DFT results

Task: estimate the ωB97M-V//ωB97X-D3(BJ) result for the gas-phase protolysis Pt(CH3)2(cod) + (CH3)3CNH2 → Pt((CH3)3CNH)(CH3)(cod) + CH4 (cod: 1,5-cyclooctadiene) (remark: this method missed its lab check on transition metals' reaction enthalpies).
Answer: reaction enthalpy at 298 K -0.3 kJ/mol, Gibbs energy of reaction at 100 °C and 1 bar 18.3 kJ/mol, Gibbs energy of reaction at 200 °C and 1 bar 24.0 kJ/mol, Gibbs energy of reaction at 300 °C and 1 bar 29.8 kJ/mol and Gibbs energy of reaction at 400 °C and 1 bar 35.8 kJ/mol

Q: What does dielectric-dependent range-separated hybrid r2SCAN give for a vacancy of Pt beside an adatom of H in free-standing monolayer 1T-PtSe2 (remark: an unsure charge correction; such values missed their lab check)?
A: The transition level above valence band (-1/-2) is 2.66 eV, the transition level below conduction band (-1/-2) is -0.19 eV and the transition level relative to the vacuum level (-1/-2) is -3.78 eV.